{"formula": "Ga4N3P", "sg": "P-43m", "xc": "PBE0", "calculated smallest direct gap [eV]": 1.389}
{"formula": "ordered Sn0.5Ge0.5S0.25Se0.75", "sg": "Pm, No. 6", "xc": "rev-vdW-DF2", "calculated smallest direct gap [eV]": 0.836}